According to PW6B95-D3(BJ)//ωB97X-D3(BJ), the gas-phase abstraction Pt(MeCp)(CH3)3 + O → Pt(cyclo[C(CH2)CHCHCHCH])(CH3)3 + OH (remark: the same calculation in ωB97M-V missed its lab check on transition metals' reaction enthalpies) has a ΔH$_{rxn}$ at 298 K of -48.9 kJ mol⁻¹.
At the r2SCAN+rVV10//rev-vdW-DF2 level, the elementary step MoO$_2$Br$_2$* → MoOBr$_2$* + O* on the Si termination of Mo$_3$Si(110) at 17.7 nm⁻² Mo precoverage (cell cross-section 1.35 nm^2) (remark: the same calculation in rev-vdW-DF2 missed its lab check on clean surfaces' barriers; the barrier may be too high, as the path starts above the reactants' lowest state) shows a transition-state level on the energy profile, with the gas-phase reactant as zero of -7.82 eV.